DFT results

crystal & space group & system & experiment & theory & remark & result \\
\hline
Ni₄Pt₂FeCo & No. 47 & -1.6% (001) biaxial strain & - & MACE-MPA-0 (machine-learned potential) & - & strain energy 6.016 meV/atom; average in-plane normal stress (+ tensile, − compressive) -5.037 GPa \\
NiSO₄ & No. 63 & - & - & DFT-PBE & - & total magnetic moment per atom 0.33 μB/atom \\
YZn3PAs2 & P-6m2 & +0.75% biaxial strain in the (11-20) plane & - & DFT (LDA) & - & a 4.408 Å; c-axis length 10.37 Å; calculated density 4.466 g/cm^3; average nearest-neighbor distance 2.378 Å; distance from zinc to the closest atom in its first coordination shell 2.277 Å; longest Zn–neighbour distance in the first coordination sphere 2.592 Å \\
AlGa₂YN₄ & No. 6 & - & - & DFT-PBEsol & - & theoretical VBM–CBM gap 1.60 eV \\
WTiC & No. 156 & - & - & DFT (r2SCAN) & - & softest optical mode frequency at q = 0 (negative if unstable) 179.1 1/cm \\
MgGaAlO4 & Imma & -1.6% uniaxial strain along [100] & - & PBE+D4 & - & average electron effective mass 0.33 mₑ \\
K₂TeBrF₆ & No. 225 & - & - & DFT (r2SCAN) & - & calculated density 2.812 g/cm^3; average nearest-neighbor distance 2.392 Å; a 9.811 Å; mean bond length between the K site and its 12 nearest neighbours 3.498 Å \\
Sn₅Si₃ & No. 156 & - & - & MACE-MPA-0 (machine-learned potential) & - & V/N 29.4 Å³ per atom \\
Cs₄PCl & No. 187 & - & - & DFT-PBE & - & softest optical mode frequency at q = 0 (negative if unstable) -32.42 1/cm \\
BiSrSbO₆ & No. 149 & pressure: 10 GPa & - & DFT-PBEsol & - & average electron effective mass 0.41 mₑ \\
wurtzite AlP & - & pressure: 3 GPa & AlP (F-43m) at ambient pressure: electronic permittivity = 7.5 (300 K) & DFT-PBEsol & - & softest optical mode frequency at q = 0 (negative if unstable) 91.52 1/cm; mean clamped-ion dielectric constant 8.393 \\
CrLiOS & No. 156 & - & - & DFT-PBEsol & not the ground state & total magnetic moment per atom 0.75 μB/atom \\
InGaSb2 & P3m1 & at 3 GPa & - & DFT-PBE & - & V/N 31.5 Å³ per atom \\
Al₂GaP₃ & No. 9 & +3.6% (010) biaxial strain & - & HSE06@PBE & - & theoretical VBM–CBM gap 2.10 eV \\
Cd₈Se₃Te₅ & No. 6 & Pm-ordered, unlike-pair fraction 54% & - & DFT (r2SCAN) & - & E_form -0.62 eV per atom \\
NiFeRu₂ & No. 12 & - & - & MACE-MPA-0 (machine-learned potential) & - & softest optical mode frequency at q = 0 (negative if unstable) 99.20 1/cm \\
Cd5Zn3S7Se & R3m & - & - & Stillinger-Weber (force field) & - & softest optical mode frequency at q = 0 (negative if unstable) 32.03 1/cm \\
WO₃ & No. 113 & - & WO3 (P21/c): formation enthalpy = -843.4 kJ/mol & revTPSS & doubtful: it includes the strain energy of another functional's geometry & E_form -1.97 eV per atom \\
cubic perovskite PbCsF₃ & - & - & - & DFT-PBEsol & - & theoretical minimum direct band gap 2.514 eV \\
TaCrO₄ & No. 65 & -3% (001) biaxial strain & - & DFT-PBE & - & V/N 10.6 Å³ per atom \\
Sn₂Mo & No. 180 & - & - & SevenNet-l3i5 (machine-learned potential) & doubtful: it relaxed to a cell whose proportions differ from the given one's by over 8%; without LO-TO splitting & ω_max(Γ) 183 1/cm \\
Ti₃ZrO₈ & No. 12 & +2% (001) biaxial strain & - & GFN1-xTB (tight binding) & - & V/N 10.0 Å³ per atom \\
NbAlPb₂O₆ & No. 123 & +1.2% (110) biaxial strain & - & DFT-PBEsol & - & a 3.949 Å; c-axis length 7.894 Å; calculated density 8.502 g/cm^3; average nearest-neighbor distance 2.096 Å; distance from aluminum to the closest atom in its first coordination shell 1.953 Å; longest Al–neighbour distance in the first coordination sphere 1.975 Å \\
NiPtFeMn & No. 99 & - & - & DFT-PBEsol & - & near-Fermi-level density of states (DOS, window half-width ≈ 0.4 eV) 0.915 states/eV per atom; maximum local spin moment 3.052 μB \\
CuPtWTi & No. 99 & - & - & DFT (LDA) & - & theoretical VBM–CBM gap 0.00 eV \\
Cd₅SSe₄ & No. 160 & - & - & PET-OMat-S (machine-learned potential) & - & softest optical mode frequency at q = 0 (negative if unstable) 24.79 1/cm \\
TiSc₂SrO₆ & No. 155 & - & - & MACE-MPA-0 (machine-learned potential) & - & V/N 13.0 Å³ per atom \\
Cu₃Ni₂ & No. 12 & -1.5% (001) biaxial strain & - & DFT (r2SCAN) & - & a 7.732 Å; unit-cell edge length b 3.489 Å; c-axis length 5.524 Å; calculated density 9.431 g/cm^3; average nearest-neighbor distance 2.451 Å; distance from copper to the closest atom in its first coordination shell 2.455 Å \\
L10 MnPd & No. 123 & - & - & DFT-PBE & not the ground state; without LO-TO splitting & ω_max(Γ) 208 1/cm \\
SnGe₄Se₂Te₃ & No. 8 & - & - & hybrid DFT (HSE06) & - & theoretical minimum direct band gap 0.245 eV \\
Sn₂Si₃ & No. 8 & +2% (001) biaxial strain, out-of-plane dimension fixed & - & DFT-PBEsol & - & strain energy 9.407 meV/atom; average in-plane normal stress (+ tensile, − compressive) 2.849 GPa \\
ZrHfC₂ & No. 166 & -1.5% (0001) biaxial strain & - & DFT-PBEsol & - & near-Fermi-level density of states (DOS, window half-width ≈ 0.2 eV) 0.147 states/eV per atom; strain energy 9.537 meV/atom; average in-plane normal stress (+ tensile, − compressive) -8.251 GPa \\